DFT results

Sr2Ca5Mg (I4/mmm) | r2SCAN | nearest-neighbour Ca–Ca distance: 3.65 Å | shortest Ca–Mg bond length: 3.65 Å | nearest-neighbour Sr–Sr distance: 4.05 Å
NiRh2Zn3 (P-3m1) | r2SCAN | shortest Rh–Zn bond length: 2.51 Å | shortest Ni–Zn bond length: 2.52 Å